At the r²SCAN+rVV10 level, antipolar orthorhombic (Pbca) Hf0.5Zr0.5O2 with N on 1.56% of the anion sites and F on 1.56% of the anion sites (stress-free, Hf16Zr16O62NF SQS supercell, one configuration) shows an average Bader charge of Hf of 2.73 e, an average Bader charge of Zr of 2.68 e, an average Bader charge of O of -1.36 e, an average Bader charge of F of -0.82 e and an average Bader charge of N of -1.69 e. According to HSE06, the Te_As–Vac_Ga pair in cubic GaAs (charge 0, spin 1, about C3v symmetry, nucleus: Ga with 4 As at 2.45 to 2.48 Å, 2.46 Å from the atom with the most spin, mean of 6 alike) (remark: the ground state is unsure; probably depends on the cell's size; the isotropic part lacks core polarization) has a ⁶⁹Ga principal hyperfine coupling constant (smallest in magnitude) of -4.84 MHz, a middle principal value of A(⁶⁹Ga) by magnitude of -16.4 MHz and a ⁶⁹Ga principal hyperfine coupling constant (largest in magnitude) of -17.8 MHz. At the r²SCAN+rVV10 level, OH/zb-ZnS(110) (clean) (molecular adsorption, coverage 0.82 nm⁻²) (remark: the gap nearly closes, so it's sensitive to the cell and method) shows an adsorption-induced deformation energy of the surface of 1.55 eV, an E_def(adsorbate) of 0.00 eV, an interaction energy (E_int) of the distorted fragments, adsorbate and surface of -2.79 eV, a nonlocal dispersion contribution to the adsorption energy of -0.10 eV, a ΔE_ZPE on adsorption of 0.14 eV and a highest harmonic wavenumber of the adsorbate of 3625 cm-1. At the harmonic transition-state theory on r²SCAN+rVV10//rev-vdW-DF2 level, the reaction Ti(NH2)Cp2* → Ti(NH2)(Cp)* + (Cp)* on N/Ti-terminated TiN(100) (remark: the same calculation in rev-vdW-DF2 missed its lab check on barriers) shows a log10(k1/s⁻¹), forward step, T = 200 °C of 11.7, a log10(k1/s⁻¹), forward step, T = 300 °C of 12.0, a log10(k1/s⁻¹), forward step, T = 400 °C of 12.2 and a log10 kb (s⁻¹ per site, unit coverages) at 300 °C of 10.6. At the r²SCAN+rVV10 level, the band of the symmetric N-H stretch of weakly hydrogen-bonded NH2 bonded to Hf and Si (one mode per cell) at the reacting site after the step N-H* + HfBr4 → N-HfBr3* + HBr on β-Si3N4(0001) with NH2 and NH coverages of 6.0 and 6.0 nm⁻² (supercell cross-section 1.5 nm²) (remark: not checked against measurements; the product may have lower forms) shows an IR intensity per cell from the dynamic dipole normal to the surface of 0.0 km/mol. At the optB88-vdW//rev-vdW-DF2 level, the decomposition of surface-bound AlH3 to surface-bound AlH2 and hydrogen adatom on Pt(111) (remark: this method puts whole depositions too far uphill; a bond is so stretched that an adsorbate may be little more than its pieces) shows a ΔrE for separately adsorbed species of -0.30 eV. At the r2SCAN level, a Ti atom (bonded to 5 N at 1.99 to 2.16 Å and 1 F at 2.25 Å; bonded to the added F; in the electrode's outer plane against the amorphous HfO2) at F on O's site (2.1 Å into the amorphous HfO2 from the electrode's outer plane) in a stack of a-HfO2/a-SiO2 capacitor with TiN(001) top and bottom electrodes and an extra 1.7 O atoms per nm² (remark: one small model of the interface; the stack has a lower, rebuilt form) shows a Bader atomic charge QB(Ti) in the electronic ground state of 1.88 e. According to a mean-field microkinetic model on r²SCAN+rVV10//rev-vdW-DF2 (worse than guessing on published processes), thermal atomic layer deposition of Al3Sc on the Al/Sc-terminated Al3Sc(111) surface using scandium acetylacetonate (Sc(acac)3) followed by Al(CH3)2Cl and then H2 (doses: 10 Pa for 2 s then 100 Pa for 10 s then 100 Pa for 10 s, with 5 s purges, acac: acetylacetonate) (remark: this model missed its lab check; the model has no sink for the precursor's carbon, so any that stays limits growth; saturation is unsure, as dense layers rebuild the surface; the cycles deposit an excess of the co-reactant's metal, with solid Al2O3 favoured; the co-reactant alone keeps depositing its own metal) has a net GPC (Al, 400 °C) of 160 atoms/nm² and a net GPC (Sc, 400 °C) of 0.00 atoms/nm². According to PBEsol ΔSCF on r²SCAN+rVV10 geometries, a C atom (bonded to 3 H and C; one of 3 alike) of intact adsorbed (3-aminopropyl)triethoxysilane on bare (110)-oriented molybdenum surface (surface concentration Γ = 0.65 nm⁻²) (remark: its lab check passed, but had no case like this; the hole is probably overscreened in this small cell) has a C 1s BE (vs. EF, one-point calibration to experiment) of 285.59 eV. At the ωB97M-V/C-PCM//B3LYP-D4 level, Ge–Sn bond oxidation in GeH2(OH)-SnH3 (GeSn cluster model) by aqueous H2O2 (3 additional explicit water molecules, 1 M etchant, stepwise oxidation) (remark: this method missed its lab check; the change with temperature is unreliable) shows a per-bond log10 TST rate (rate in s⁻¹) for 1 M etchant at T = 80 °C of -7.6. According to r²SCAN + T-matrix and Boltzmann transport, Ni_In in bixbyite In2O3 (site In (S6), q = -1, 2 unpaired electrons, free-carrier scattering off) (remark: this method missed its lab check on dopants that give free carriers; the defect's scattering is probably a little low; leaves out scattering by the defect's spin or reorientation) has a lattice thermal conductivity (LTC) with 1 × 10^17 defects/cm^3 at room temperature of 13.4 W/mK, a kL (300 K, defect conc. 1e18 cm⁻³) of 13.4 W/mK, a kL (300 K, defect conc. 1e19 cm⁻³) of 13.4 W/mK, a kph (300 K, defect conc. 1e20 cm⁻³) of 12.9 W/mK and a phonon heat conductivity for 1 × 10²¹ defects per cubic centimeter at room temperature of 10.5 W/mK. According to transition-state theory on r²SCAN+rVV10, the reaction GeH4(g) → GeH3* + H* (dissociative adsorption; GeH3 goes to the Al atom and H to the N atom) at two top atoms that face each other across a trough (bare Al and bare N) on bare AlN(10-10) (periodic surface cell, 1.23 nm²) (remark: this method missed its lab check on barriers) has a log10 of the number of barrier crossings per second per free site from the gas at 1 Torr, 1100 °C of 4.0, a log10 of the number of barrier crossings per second per free site from the gas at 1 Torr, 1350 °C of 4.0, a log10 of the number of barrier crossings per second per free site from the gas at 1 Torr, 1600 °C of 4.0, a log₁₀ of the first-order rate constant for reaction from the adsorbed state, in s⁻¹, at 1100 °C of 11.5, a log₁₀ of the first-order rate constant for reaction from the adsorbed state, in s⁻¹, at 1350 °C of 11.6 and a log₁₀ of the first-order rate constant for reaction from the adsorbed state, in s⁻¹, at 1600 °C of 11.8. At the r²SCAN+rVV10 level, the band of the Si-O stretch of OH bonded to Hf and Si (one mode per cell) at the reacting site before the step O-HfCl3* + MeOH → O-HfCl2(OMe)* + HCl (earlier: HfCl4 binds at O-H and loses Cl as HCl) on (101) surface of α-cristobalite SiO2 with 4.9 Q³ silanols/nm² (supercell cross-section 1.6 nm²) (remark: such values missed their lab check in r2SCAN+rVV10; less sure, as it couples to atoms that were held) shows a harmonic frequency of 830 cm-1 and a harmonic wavenumber with deuterium substituted for hydrogen of 808 cm-1. According to binary-encounter-Bethe (BEB) theory on G0W0 levels//ωB97X-D3(BJ), gaseous Hf(NH2)3(NMe2) (name: triamido(dimethylamido)hafnium) (remark: not checked against measurements) has a kiz (Maxwellian, Te = 2 eV) of 9.8e-16 m³/s, a kiz (Maxwellian, Te = 3 eV) of 6.5e-15 m³/s, a kiz (Maxwellian, Te = 5 eV) of 3.6e-14 m³/s and a kiz (Maxwellian, Te = 10 eV) of 1.7e-13 m³/s. At the HSE06 on r²SCAN+rVV10 geometries level, ZB GaN containing 6.25% zinc and 2.08% tungsten (cation basis) (stress-free, Ga44Zn3WN48 SQS supercell, one configuration) (remark: not checked against measurements) shows a ΔE_VBM with respect to the wurtzite phase (aligned at anion sites) of -0.11 eV and a LUMO level relative to the wurtzite phase's LUMO, aligned at the anions of 0.22 eV. At the rev-vdW-DF2//r²SCAN+rVV10 level, the reaction Ni* + 2 HCl(g) + 2 pyridine(g) → NiCl2(py)2(g) + H2(g) (py = pyridine) at the added Ni atom (originally bonded to 3 Ni) on Ni(111) with an adatom (1.30 nm² cell) (remark: not checked against measurements; a structure isn't fully relaxed; another spin state is close in energy) shows an overall reaction energy per atom removed of -1.91 eV.